Q: What does DFT (LDA) give for the Hg(Al) defect (site 1 of 2) in Al2In5Sb7 (Cm) (1 of 6 replaced) (remark: doubtful: it includes the strain energy of another functional's geometry)?
A: The substitution energy is 0.71 eV.

Task: estimate the PET-OMat-S (machine-learned potential) result for Ga substituting for Hf in Hf2Si (I4/mcm) (1 in 16).
Answer: substitution energy 1.55 eV

Q: What does DFT-r2SCAN give for Cd substituting for In (site 2 of 2) in Ti12AgIn3 (P4/mmm) (1 in 6)?
A: The substitution energy is 0.80 eV.

Q: What does DFT-r2SCAN give for In substituting for Sn in PbSnS2 (R-3m) (1 in 7)?
A: The substitution energy is 0.04 eV.